Al1 As2 Ga3 N2 (space group Cmm2), +2% biaxial strain in the (001) plane
functional: DFT (r2SCAN)
remark: doubtful
density of states within about 0.2 eV of the Fermi level: 0.057 states/eV per atom

Pb4 S1 Se1 Te2, ultrathin sheet
functional: DFT (r2SCAN)
electron effective mass: 0.70 m_e

Hf1 N4 Nb2 Zr1 (space group Pmm2), +1% biaxial strain in the (001) plane
functional: DFT (r2SCAN)
density of states within about 0.2 eV of the Fermi level: 0.419 states/eV per atom
energy relative to the unstrained cell: 4.189 meV/atom
mean in-plane stress, positive in tension: 6.098 GPa

Cd1 Mn1 Se2 (space group Cm), -1.6% biaxial strain in the (010) plane
functional: PET-OMat-S (machine-learned potential)
energy relative to the unstrained cell: 2.641 meV/atom
mean in-plane stress, positive in tension: -0.941 GPa